Simulation summary

amorphous gallium-zinc oxide (1:2 Ga:Zn), O atom (bonded to 1 Ga and 3 Zn at 1.84 to 2.45 Å), quenched structure 2, no defects / HSE06 on r²SCAN geometries (remark: such values missed their lab check; a learned potential made the glass) / ¹⁷O quadrupolar coupling constant C_Q: -4.07 MHz
a-In–Ga–Zn–O with cation ratio In:Ga:Zn = 1:3:2, O atom (bonded to 2 Ga and 1 Zn at 1.82 to 1.92 Å), quenched structure 5, no defects / r2SCAN meta-GGA (remark: such values missed their lab check; a learned potential made the glass) / ¹⁷O quadrupolar coupling constant C_Q: 4.66 MHz / η_Q: 0.38
low-density amorphous structure of InGaZnO4 at 5.24 grams per cubic centimetre, O atom (bonded to 2 In and 1 Ga; 3.69 Å from the defect) at an O vacancy holding one H (charge -1; as H on metal; the missing O was bonded to 2 Ga and 1 Zn; nearest metals Ga at 1.4 Å, Ga at 1.4 Å, Zn at 1.9 Å, Ga at 3.8 Å and In at 3.8 Å) / LAK on r²SCAN geometries (remark: such values missed their lab check; a learned potential made the glass; metals trap two of the electrons, and in HSE06 such forms are almost never as stable as charge +1) / ¹⁷O quadrupolar coupling constant C_Q: 4.78 MHz
a-In–Ga–Zn–O with cation ratio In:Ga:Zn = 3:1:2, O atom (bonded to 3 In and 1 Zn at 2.10 to 2.19 Å), quenched structure 3, no defects / r²SCAN with semicore states (remark: such values missed their lab check; a learned potential made the glass) / ¹⁷O quadrupolar coupling constant C_Q: -1.20 MHz
a-In–Ga–Zn–O with cation ratio In:Ga:Zn = 2:1:2, O atom (bonded to 2 Ga and 1 Zn; 2.79 Å from the defect) at an O vacancy holding one H (charge -1; as H on metal; the missing O was bonded to 1 In, 1 Ga and 2 Zn; nearest metals Ga at 1.5 Å, In at 1.9 Å, Zn at 2.2 Å, In at 3.0 Å and In at 3.6 Å) / LAK on r²SCAN geometries (remark: such values missed their lab check; a learned potential made the glass; metals trap two of the electrons, and in HSE06 such forms are almost never as stable as charge +1) / ¹⁷O quadrupolar coupling constant C_Q: 4.66 MHz
a-In–Ga–Zn–O with cation ratio In:Ga:Zn = 1:1:2, O atom (bonded to 2 In, 1 Ga and 1 Zn; 3.36 Å from the defect) at interstitial H (charge +1; as a hydroxyl; nearest metals Zn at 2.5 Å, Zn at 2.6 Å, In at 2.8 Å, Zn at 2.8 Å and Zn at 2.9 Å) / LAK on r²SCAN geometries (remark: such values missed their lab check; a learned potential made the glass) / ¹⁷O quadrupolar coupling constant C_Q: 3.00 MHz
a-In–Ga–Zn–O with cation ratio In:Ga:Zn = 4:1:1, O atom (bonded to 2 In and 2 Ga; 3.69 Å from the defect) at an O vacancy (charge 0; the missing O was bonded to 3 In and 1 Zn; nearest metals In at 1.7 Å, In at 2.1 Å, Zn at 2.3 Å, In at 2.4 Å and Zn at 3.3 Å) / r2SCAN meta-GGA (remark: such values missed their lab check; a learned potential made the glass; it may ionize in a larger cell) / ¹⁷O quadrupolar coupling constant C_Q: 3.73 MHz / η_Q: 0.20
amorphous In2O3, O atom (bonded to 4 In; 3.63 Å from the defect) at interstitial H (charge +1; as a hydroxyl; nearest metals In at 2.7 Å, In at 2.7 Å, In at 2.8 Å, In at 3.1 Å and In at 3.3 Å) / r2SCAN meta-GGA (remark: such values missed their lab check; a learned potential made the glass; includes a lasting rearrangement of the glass) / ¹⁷O quadrupolar coupling constant C_Q: -2.42 MHz / η_Q: 0.75
amorphous In-Zn oxide (In:Zn = 1:3), O atom (bonded to 4 Zn; 3.18 Å from the defect) at interstitial H (charge -1; as a hydroxyl; nearest metals In at 2.4 Å, Zn at 2.5 Å, Zn at 2.6 Å, Zn at 2.8 Å and Zn at 2.9 Å) / r2SCAN meta-GGA (remark: such values missed their lab check; a learned potential made the glass; it may ionize in a larger cell; metals trap two of the electrons, and in HSE06 such forms are almost never as stable as charge +1; includes a lasting rearrangement of the glass) / ¹⁷O quadrupolar coupling constant C_Q: -2.14 MHz / η_Q: 0.38
a-Ga2O3, O atom (bonded to 4 Ga; 3.89 Å from the defect) at an O vacancy (charge 0; the missing O was bonded to 3 Ga; nearest metals Ga at 1.5 Å, Ga at 1.7 Å, Ga at 2.2 Å, Ga at 3.3 Å and Ga at 3.5 Å) / LAK on r²SCAN geometries (remark: such values missed their lab check; a learned potential made the glass) / ¹⁷O quadrupolar coupling constant C_Q: 2.40 MHz
amorphous indium-gallium oxide (1:5 In:Ga), O atom (bonded to 1 In and 2 Ga at 1.81 to 2.32 Å), quenched structure 2, no defects / HSE06 on r²SCAN geometries (remark: such values missed their lab check; a learned potential made the glass; the sign means little, as η is near 1) / ¹⁷O quadrupolar coupling constant C_Q: 4.42 MHz
amorphous In-Ga-Zn oxide (In:Ga:Zn = 2:1:1), O atom (bonded to 1 In and 2 Ga; 2.60 Å from the defect) at an O vacancy holding one H (charge -1; as H on metal; the missing O was bonded to 1 In, 1 Ga and 1 Zn; nearest metals In at 2.2 Å, In at 2.6 Å, Ga at 3.3 Å, Zn at 3.6 Å and Ga at 3.8 Å) / r2SCAN meta-GGA (remark: such values missed their lab check; a learned potential made the glass; it may ionize in a larger cell; metals trap two of the electrons, and in HSE06 such forms are almost never as stable as charge +1; includes a lasting rearrangement of the glass) / ¹⁷O quadrupolar coupling constant C_Q: 4.67 MHz / η_Q: 0.20